DFT results

At the r2SCAN level, MgGaBO<sub>4</sub> [No. 63] shows an electron density of states mass of 0.42 m_e, an effective density of conduction states at 300 K of 6.7e+18 per cm³, a distance to the next conduction band of 1.86 eV, a hole mass of 2.0 m_e, a hole density of states mass of 2.9 m_e and an effective density of valence states at 300 K of 1.2e+20 per cm³.
At the r2SCAN level, Na<sub>3</sub>WO<sub>3</sub>N [No. 31] shows an electron density of states mass of 0.81 m_e, an effective density of conduction states at 300 K of 1.8e+19 per cm³, a distance to the next conduction band of 1.11 eV, a hole mass of 9.6 m_e, a hole density of states mass of 15 m_e and an effective density of valence states at 300 K of 1.4e+21 per cm³.
According to r2SCAN+rVV10, C<sub>15</sub>H<sub>15</sub>NO<sub>4</sub> [No. 2] has an electron density of states mass of 4.5 m_e, an effective density of conduction states at 300 K of 2.4e+20 per cm³, a distance to the next conduction band of 0.31 eV, a hole mass of 3.0 m_e, a hole density of states mass of 4.9 m_e and an effective density of valence states at 300 K of 2.7e+20 per cm³.
At the r2SCAN level, Co4SnS8 [F-43m] shows an electron density of states mass of 0.78 m_e, an effective density of conduction states at 300 K of 1.7e+19 per cm³, a distance to the next conduction band of 0.35 eV, a hole mass of 4.2 m_e, a hole density of states mass of 19 m_e and an effective density of valence states at 300 K of 2.1e+21 per cm³.
According to r2SCAN, Ag<sub>5</sub>SbS<sub>4</sub>Cl<sub>2</sub> [No. 38] has an electron density of states mass of 0.26 m_e, an effective density of conduction states at 300 K of 3.4e+18 per cm³, a distance to the next conduction band of 1.73 eV, a hole mass of 2.1 m_e, a hole density of states mass of 4.1 m_e and an effective density of valence states at 300 K of 2.1e+20 per cm³.
According to r2SCAN, Li<sub>3</sub>BiMg<sub>2</sub>O<sub>6</sub> [No. 12] has an electron density of states mass of 0.65 m_e, an effective density of conduction states at 300 K of 1.3e+19 per cm³, a distance to the next conduction band of 4.25 eV, a hole mass of 2.5 m_e, a hole density of states mass of 5.4 m_e and an effective density of valence states at 300 K of 3.1e+20 per cm³.
At the r2SCAN level, NaBiCd<sub>2</sub>O<sub>4</sub> [No. 119] shows an electron density of states mass of 0.47 m_e, an effective density of conduction states at 300 K of 8e+18 per cm³, a distance to the next conduction band of 0.71 eV, a hole mass of 0.31 m_e, a hole density of states mass of 0.52 m_e and an effective density of valence states at 300 K of 9.4e+18 per cm³.
According to r2SCAN, Rb<sub>2</sub>BO<sub>3</sub> [No. 194] has an electron density of states mass of 7.4 m_e, an effective density of conduction states at 300 K of 5e+20 per cm³, a distance to the next conduction band of its spin of 0.00 eV, a hole mass of 9.0 m_e, a hole density of states mass of 11 m_e and an effective density of valence states at 300 K of 9.6e+20 per cm³.
According to r2SCAN+rVV10, CH3KN2O [Pbca] has an electron density of states mass of 0.73 m_e, an effective density of conduction states at 300 K of 1.6e+19 per cm³, a distance to the next conduction band of 0.40 eV, a hole mass of 8.1 m_e, a hole density of states mass of 14 m_e and an effective density of valence states at 300 K of 1.3e+21 per cm³.
At the r2SCAN+rVV10 level, RbPrHgTe3 [Cmcm] shows an electron density of states mass of 0.25 m_e, an effective density of conduction states at 300 K of 3.2e+18 per cm³, a distance to the next conduction band of 0.55 eV, a hole mass of 0.45 m_e, a hole density of states mass of 0.67 m_e and an effective density of valence states at 300 K of 1.4e+19 per cm³.
According to r2SCAN+rVV10, AsNa3Sb2Sr2Yb [Amm2] has an electron density of states mass of 0.46 m_e, an effective density of conduction states at 300 K of 7.7e+18 per cm³, a distance to the next conduction band of 0.19 eV, a hole density of states mass of 30 m_e, an effective density of valence states at 300 K of 4.1e+21 per cm³ and a distance to the next valence band of 0.00 eV.
According to r2SCAN, Ba<sub>3</sub>ZnRu<sub>2</sub>O<sub>9</sub> [No. 164] has an electron density of states mass of 6.2 m_e, an effective density of conduction states at 300 K of 3.8e+20 per cm³, a distance to the next conduction band of its spin of 0.12 eV, a hole mass of 3.3 m_e, a hole density of states mass of 11 m_e and an effective density of valence states at 300 K of 8.8e+20 per cm³.
At the r2SCAN level, CsCuF<sub>5</sub> [No. 71] shows an electron density of states mass of 3.8 m_e, an effective density of conduction states at 300 K of 1.8e+20 per cm³, a distance to the next conduction band of its spin of 0.42 eV, a hole mass of 0.58 m_e, a hole density of states mass of 2.8 m_e and an effective density of valence states at 300 K of 1.2e+20 per cm³.
According to r2SCAN, Ba2PtSnO6 [R-3m] has an electron density of states mass of 2.3 m_e, an effective density of conduction states at 300 K of 8.8e+19 per cm³, a distance to the next conduction band of 1.23 eV, a hole mass of 4.0 m_e, a hole density of states mass of 8.9 m_e and an effective density of valence states at 300 K of 6.6e+20 per cm³.
According to r2SCAN, Cs<sub>3</sub>Sr<sub>2</sub>CaF<sub>9</sub> [No. 164] has an electron density of states mass of 0.46 m_e, an effective density of conduction states at 300 K of 7.9e+18 per cm³, a distance to the next conduction band of 1.03 eV, a hole mass of 9.5 m_e, a hole density of states mass of 25 m_e and an effective density of valence states at 300 K of 3.2e+21 per cm³.
According to r2SCAN, KNbWO<sub>6</sub> [No. 46] has an electron density of states mass of 8.0 m_e, an effective density of conduction states at 300 K of 5.6e+20 per cm³, a distance to the next conduction band of 0.02 eV, a hole mass of 3.8 m_e, a hole density of states mass of 15 m_e and an effective density of valence states at 300 K of 1.4e+21 per cm³.
At the r2SCAN+rVV10 level, In<sub>7</sub>GaP<sub>8</sub> [No. 216] shows an electron density of states mass of 0.093 m_e, an effective density of conduction states at 300 K of 7.1e+17 per cm³, a distance to the next conduction band of 0.60 eV, a hole mass of 0.47 m_e, a hole density of states mass of 1.6 m_e and an effective density of valence states at 300 K of 4.9e+19 per cm³.
According to r2SCAN+rVV10, K2CuMgBr5 [Cmc21] has an electron density of states mass of 0.33 m_e, an effective density of conduction states at 300 K of 4.8e+18 per cm³, a distance to the next conduction band of 0.89 eV, a hole mass of 3.1 m_e, a hole density of states mass of 4.7 m_e and an effective density of valence states at 300 K of 2.6e+20 per cm³.
At the r2SCAN+rVV10 level, NaMgNpBr<sub>6</sub> [No. 163] shows an electron density of states mass of 24 m_e, an effective density of conduction states at 300 K of 3e+21 per cm³, a distance to the next conduction band of its spin of 0.00 eV, a distance to the conduction bottom of the other spin of 0.84 eV, a hole mass of 31 m_e and a hole density of states mass of 11 m_e.
According to r2SCAN+rVV10, CsRbTlSb [No. 44] has an electron density of states mass of 2.0 m_e, an effective density of conduction states at 300 K of 7.1e+19 per cm³, a distance to the next conduction band of 1.51 eV, a hole mass of 0.72 m_e, a hole density of states mass of 1.5 m_e and an effective density of valence states at 300 K of 4.6e+19 per cm³.
According to r2SCAN+rVV10, Rb<sub>3</sub>Nd<sub>2</sub>AcS<sub>6</sub> [No. 12] has an electron density of states mass of 1.2 m_e, an effective density of conduction states at 300 K of 3.4e+19 per cm³, a distance to the next conduction band of 0.41 eV, a hole mass of 1.3 m_e, a hole density of states mass of 2.2 m_e and an effective density of valence states at 300 K of 8.1e+19 per cm³.
At the r2SCAN level, TlAgF<sub>2</sub> [No. 38] shows an electron density of states mass of 0.50 m_e, an effective density of conduction states at 300 K of 8.9e+18 per cm³, a hole mass of 1.4 m_e, a hole density of states mass of 5.0 m_e, an effective density of valence states at 300 K of 2.8e+20 per cm³ and a distance to the next valence band of 0.80 eV.
According to r2SCAN, NaTlPuF<sub>6</sub> [No. 163] has an electron density of states mass of 21 m_e, an effective density of conduction states at 300 K of 2.5e+21 per cm³, a distance to the next conduction band of its spin of 0.00 eV, a distance to the conduction bottom of the other spin of 0.96 eV, a hole density of states mass of 18 m_e and an effective density of valence states at 300 K of 1.9e+21 per cm³.
At the r2SCAN+U+rVV10 level, NiCl<sub>2</sub>·6H<sub>2</sub>O [No. 12] shows an electron density of states mass of 16 m_e, an effective density of conduction states at 300 K of 1.7e+21 per cm³, a distance to the next conduction band of its spin of 0.50 eV, a hole mass of 14 m_e, a hole density of states mass of 9.6 m_e and an effective density of valence states at 300 K of 7.4e+20 per cm³.